First-principles data

| crystal | space group | case | theory | remark | result |
|---|---|---|---|---|---|
| WPt3 | R-3m | - | DFT-PBEsol | - | theoretical band gap 0.00 eV |
| Ti₃VAl₂N₂ | P3̄m1 | P3̄m1-ordered, unlike-pair fraction 0% | rSCAN | doubtful: it includes the strain energy of another functional's geometry | formation energy -1.21 eV/atom |